Calculated properties

Mo2C (Pbcn), Ge on Mo's site by optB86b-vdW on r²SCAN geometries (remark: not checked against measurements) -> solution energy of Ge relative to bulk Ge and bulk Mo 2.81 eV
Ta2N (tantalum heminitride) (P-31m, trigonal), vanadium replacing tantalum, chemical potentials bounded by the elemental phases or spontaneous vacancy formation, competing compounds not considered by RPBE on r²SCAN geometries (remark: not checked against measurements) -> dissolution energy of V from bulk V (Ta-rich) 0.17 eV, dissolution energy of V from bulk V (N-rich) -1.00 eV
NbAl3 (niobium trialuminide) (I4/mmm, tetragonal), Pt_Al, lowest-energy inequivalent site by RPBE on r²SCAN geometries (remark: not checked against measurements) -> solution energy of Pt relative to bulk Pt and bulk Al -0.70 eV
Ta2C (ditantalum carbide) (P-3m1, trigonal), Sc_Ta, chemical potentials bounded by the elemental phases or spontaneous vacancy formation, competing compounds not considered by optB86b-vdW on r²SCAN geometries (remark: not checked against measurements) -> dissolution energy of Sc from bulk Sc (Ta-rich) 0.46 eV, dissolution energy of Sc from bulk Sc (C-rich) -0.54 eV
V2AlC (P63/mmc), Bi on V's site by PBEsol on r²SCAN geometries (remark: not checked against measurements) -> solution energy of Bi relative to bulk Bi and bulk V 6.32 eV